DFT results

COOH on Cl/Rh(211) at an Cl precoverage of 5.6 atoms/nm² (1.07 nm² cell) was studied in RPBE//rev-vdW-DF2 (remark: the same calculation in rev-vdW-DF2 missed its lab check on clean surfaces; the layer rearranges into a higher form than its reference, and a lower one may exist), where its formation energy (against H2O(g), CH4(g) and H2(g)) equals 2.78 eV and its change in adsorption energy from the clean surface (positive if weaker) equals 1.09 eV.
CH3CHOH* on PF3-precovered Ru(0001), 2.9 PF3 nm⁻² (1.02 nm² cell) was studied in r²SCAN+rVV10//rev-vdW-DF2 (remark: the same calculation in rev-vdW-DF2 missed its lab check on clean surfaces), where its formation energy (against CH4(g), H2O(g) and H2(g)) equals 1.21 eV and its change in adsorption energy from the clean surface (positive if weaker) equals -0.03 eV.
O adatom on Ir(211) already carrying 12.8 F atoms/nm² (1.09 nm² cell) was studied in RPBE//rev-vdW-DF2 (remark: the same calculation in rev-vdW-DF2 missed its lab check on clean surfaces; the layer rearranges into a higher form than its reference, and a lower one may exist), where its formation energy (against H2O(g) and H2(g)) equals 1.64 eV and its change in adsorption energy from the clean surface (positive if weaker) equals 1.56 eV.
C on Si's site near the interface of nitrided SiO2 on the polar faces of 4H-SiC (0.7 Å into the 4H-SiC from interface 1, the Si face, (0001), of 4H-SiC against nitrided SiO2, at a site bonded to 3 C + 1 N, Fermi level at the VBM of 4H-SiC, against graphite and Si) was studied in HISS (remark: one site in one model; not checked against measurements), where its formation energy (charge +2) equals 4.81 eV, its formation energy (charge +1) equals 4.36 eV, its formation energy (charge 0) equals 5.15 eV, its formation energy (charge -1) equals 8.67 eV and its formation energy (charge -2) equals 12.30 eV.
H atom adsorbed on Mo(321) at a N(CH3)2 precoverage of 3.6 nm⁻² (1.11 nm² cell) was studied in rev-vdW-DF2 (remark: this method missed its lab check on clean surfaces), where its formation energy (against H2(g)) equals -0.83 eV and its change in adsorption energy from the clean surface (positive if weaker) equals -0.07 eV.